Simulation summary

The Mn–F complex (Mn(Ga)–Fᵢ) in wurtzite GaN (space group P6₃mc) (charge +1, spin 1, about Cs symmetry, nucleus: Ga with 4 N at 1.93 to 2.02 Å, 3.23 Å from the atom with the most spin) was studied in DFT-HSE06 (remark: may be spin-contaminated; the isotropic part lacks core polarization), where its isotropic ⁶⁹Ga hyperfine coupling a equals 30.7 MHz and its axial ⁶⁹Ga hyperfine coupling b (A∥ = a + 2b) equals 2.02 MHz.